First-principles data

fluorite-type cobalt disilicide [Fm-3m], ε_biax = +1.6% in the (001) plane, all other strains zero by GFN1-xTB (tight binding) -> softest optical mode frequency at q = 0 (negative if unstable) 268.7 1/cm
cubic ordered CdSe0.5Te0.5 [F-43m] by PBEsol -> relative energy E_rel (reference: R3m ordering) 0.102 meV per atom
orthorhombic Fe3Co5 [Pmm2] by PBE -> average volume per atom 11.3 Å^3/atom
tetragonal TiHfCN [P4/mmm], -1% biaxial strain parallel to (001) by PET-OMat-S (machine-learned potential) -> average volume per atom 11.0 Å^3/atom
hexagonal silicon carbide [P-6m2] by LDA -> electronic density of states near the Fermi level (within about 0.2 eV) 0.287 states/eV per atom, mean magnitude of the group velocity on the Fermi surface 10.76 10⁵ m/s, energy per atom referenced to the R3m structure 1265 meV per atom
orthorhombic ordered Hf0.25Ti0.75Si2 [C222], -1% biaxial strain parallel to (001) by PET-MAD-S 1.6 (machine-learned potential) -> average volume per atom 14.2 Å^3/atom
monoclinic ordered Cd0.75Hg0.25Te [Pm], under uniaxial strain of +3% in the [010] direction, other dimensions fixed by HSE06@PBE -> computed min. direct gap 0.745 eV; vs observed: Cd0.75Hg0.25Te (alloy, F-43m): optical gap = 1.15 eV (film, electrodeposited as x = 0.72, annealed at 300 C with Hg loss, optical absorption)
trigonal ordered Ta0.5Nb0.5N [P3m1], under 10 GPa pressure by BLYP -> average volume per atom 13.1 Å^3/atom
Sb2SSeI2 [P21/m] by PBE+D3(BJ) -> shortest S–neighbor distance in the first coordination shell 2.512 Å, largest S–ligand distance in the first coordination shell 2.686 Å
tetragonal LiCuF2 [P4/mmm] by PET-MAD-S 1.6 (machine-learned potential) -> ΔH_f -2.01 eV/atom
BaCuIrAs2 [I-4m2] by PBEsol -> computed electronic band gap 0.00 eV
AgCuF4 [P21/c], +1.2% shear strain between [001] and [010] by PBE+D3(BJ) (remark: doubtful) -> largest F–ligand distance in the first coordination shell 1.868 Å
tetragonal PbSnO2 [P4/nmm], +1.6% biaxial strain parallel to (001) by HSE06@PBE -> computed min. direct gap 2.530 eV
Al3NP2 [P3m1], on the lattice of Ga3NP2 by LDA (VWN) (remark: doubtful: the gap is so narrow that the bands may be crossed or inverted) -> computed electronic band gap 0.06 eV
CuFeC2O6 [R-3], -0.75% biaxial strain in the (0001) plane by PBE -> net magnetic moment μ 0.50 μB per atom
tetragonal PbHgSSe [P4/mmm] by PET-OMat-S (machine-learned potential) -> G_H 20.66 GPa, Hill Young's modulus E_H 54.48 GPa, elastic constant C11 84.04 GPa, elastic constant C12 47.54 GPa, elastic constant C13 28.68 GPa, elastic constant C33 76.06 GPa